BeHg2ZnTe4 (Pmm2) was studied in DFT (PBEsol), where its V/N equals 29.3 Å^3/atom.
Within DFT (PBEsol), LaScIn2N4 (Cmmm) is found to have a V/N of 13.6 Å^3/atom.